First-principles data

Mo₃O₁₂Rb₂Ti [R32] was studied in r²SCAN, where its electronic part of the relative permittivity (εel) equals 4.72, its lowest optical phonon frequency equals 28 1/cm, its frequency of the highest optical mode at the Γ point (LO–TO splitting included) equals 943 1/cm, its highest principal index of refraction equals 2.28 and its max. principal BEC of Mo equals 9.76 e.
claudetite II (As2O3) [P21/c] was studied in HSE06+D3, where its electronic part of the relative permittivity (εel) equals 3.50, its frequency of the softest optical mode at the Brillouin-zone center equals 19 1/cm, its frequency of the highest optical mode at the Γ point (LO–TO splitting included) equals 872 1/cm and its in-plane birefringence equals 0.018.
Within r²SCAN, PbBrCl3 [P21/m] is found to have an electronic part of the relative permittivity (εel) of 4.30.
BF₄Li [P2₁] was studied in r²SCAN, where its electronic part of the relative permittivity (εel) equals 1.81, its lowest optical phonon frequency equals 56 1/cm, its frequency of the highest optical mode at the Γ point (LO–TO splitting included) equals 1194 1/cm and its Pekar factor 1/ε∞ − 1/ε_0 equals 0.385.
B₂BaO₅Zn [C2] was studied in r²SCAN, where its electronic part of the relative permittivity (εel) equals 2.87, its frequency of the softest optical mode at the Brillouin-zone center equals 102 1/cm, its frequency of the highest optical mode at the Γ point (LO–TO splitting included) equals 1472 1/cm and its mean polar phonon frequency equals 157 1/cm.
N-phase NaNbO₃ was studied in r²SCAN, where its electronic part of the relative permittivity (εel) equals 4.83.
B₂F₇Rb [Cm] was studied in r²SCAN, where its electronic part of the relative permittivity (εel) equals 1.68, its frequency of the softest optical mode at the Brillouin-zone center equals -27 1/cm and its frequency of the highest optical mode at the Γ point (LO–TO splitting included) equals 1314 1/cm.
BiO₆SbSr₂ [P2₁/c] was studied in r²SCAN, where its electronic part of the relative permittivity (εel) equals 4.63, its lowest optical phonon frequency equals 62 1/cm and its frequency of the highest optical mode at the Γ point (LO–TO splitting included) equals 668 1/cm.
Within r²SCAN, GeSnTe₂ [Cm] is found to have an electronic part of the relative permittivity (εel) of 39.39.
K3AgBr4 [R3m] was studied in r²SCAN, where its electronic part of the relative permittivity (εel) equals 2.73.
Within r²SCAN, pyrite-type P₂Pt [Pa3̄] is found to have an electronic part of the relative permittivity (εel) of 17.25, a frequency of the softest optical mode at the Brillouin-zone center of 129 1/cm and a frequency of the highest optical mode at the Γ point (LO–TO splitting included) of 508 1/cm.
RbBe2F5 [C2] was studied in r²SCAN, where its electronic part of the relative permittivity (εel) equals 1.78, its frequency of the softest optical mode at the Brillouin-zone center equals 51 1/cm and its frequency of the highest optical mode at the Γ point (LO–TO splitting included) equals 1043 1/cm.
BO₃Rh [R3̄c] was studied in r²SCAN, where its electronic part of the relative permittivity (εel) equals 6.91, its frequency of the softest optical mode at the Brillouin-zone center equals 271 1/cm, its frequency of the highest optical mode at the Γ point (LO–TO splitting included) equals 1330 1/cm and its mean polar phonon frequency equals 549 1/cm.
Te₃Tl₂ [Pnma] was studied in r²SCAN, where its electronic part of the relative permittivity (εel) equals 16.61, its frequency of the softest optical mode at the Brillouin-zone center equals 11 1/cm and its frequency of the highest optical mode at the Γ point (LO–TO splitting included) equals 155 1/cm.
AuCsP [C2/m] was studied in r²SCAN, where its electronic part of the relative permittivity (εel) equals 7.73.
Within r²SCAN, cubic perovskite O₃SrZr is found to have an electronic part of the relative permittivity (εel) of 4.20, a lowest optical phonon frequency of -63 1/cm, a frequency of the highest optical mode at the Γ point (LO–TO splitting included) of 768 1/cm, a highest principal index of refraction of 2.05 and a max. principal BEC of Zr of 5.91 e.
Within r²SCAN, Hf2O(PO4)2 [Cmce] is found to have an electronic part of the relative permittivity (εel) of 3.17, a frequency of the softest optical mode at the Brillouin-zone center of 53 1/cm and a frequency of the highest optical mode at the Γ point (LO–TO splitting included) of 1301 1/cm.
BLiO₄Si [I4̄] was studied in r²SCAN, where its electronic part of the relative permittivity (εel) equals 2.62.
KScTe₄Zn₂ [P3̄m1] was studied in r²SCAN, where its electronic part of the relative permittivity (εel) equals 7.36, its lowest optical phonon frequency equals 33 1/cm, its frequency of the highest optical mode at the Γ point (LO–TO splitting included) equals 253 1/cm, its highest principal index of refraction equals 2.82 and its max. principal BEC of Sc equals 4.45 e.
C₃Ga₂N₆ [R3̄c] was studied in r²SCAN, where its electronic part of the relative permittivity (εel) equals 4.21, its frequency of the softest optical mode at the Brillouin-zone center equals 65 1/cm, its frequency of the highest optical mode at the Γ point (LO–TO splitting included) equals 2275 1/cm, its lowest polar phonon frequency equals 200 1/cm and its Δn(0) equals 1.70.
Within r²SCAN, I₂Mg₉Se₈ [P3̄m1] is found to have an electronic part of the relative permittivity (εel) of 5.44.
Within r²SCAN, Bi₂CaMg₂ [P3̄m1] is found to have an electronic part of the relative permittivity (εel) of 10.76.
Within r²SCAN, InLuS₂ [R3̄m] is found to have an electronic part of the relative permittivity (εel) of 7.96.
triclinic MoO₃·H₂O was studied in r²SCAN, where its electronic part of the relative permittivity (εel) equals 3.49.